According to DFT-HSE06, the (010) surface plane of beryllium zinc sulfide (BeZnS2) [#8] (9.0 Å thick) has a nearest-neighbor distance averaged over all atoms of 2.128 Å, a distance between the top and bottom atomic planes of the slab of 7.632 Å and a shortest interatomic contact of 2.016 Å.
At the DFT-r2SCAN level, the (100) surface of TiPt2Cu [I4/mmm] (5.8 Å film) shows a nearest-neighbor distance averaged over all atoms of 2.645 Å, a distance between the top and bottom atomic planes of the slab of 4.026 Å and a shortest interatomic contact of 2.610 Å.